DFT results

ordered Mg0.5Cd0.5S (R-3m), neutral O interstitial defect, 28-atom supercell, referenced to the pure elements
functional: r²SCAN
formation energy: -0.8 eV

HfZr2TiO8 (I-4), neutral Zr vacancy (4-fold site), 24-atom cell, from the pure elements
functional: MACE-MPA-0+D3(BJ) (machine-learned potential)
formation energy: 14.6 eV